compound  symmetry  system  theory  average DOS within approximately ±0.4 eV of the Fermi level [states/eV per atom]
PdPtSc₂  P4/mmm, tetragonal  -  HSE  0.481
La₃Se₂S  P3̄m1, trigonal  -  GGA-PBEsol  0.578
InZr₃Hf₃  P6₃/m, hexagonal  Ti substituting for Zr, 1 out of 12  r2SCAN+D3(BJ)+SOC  0.950
Au₂YSi₂  I4/mmm, tetragonal  In substituting for Si, 1 out of 10  r²SCAN  0.251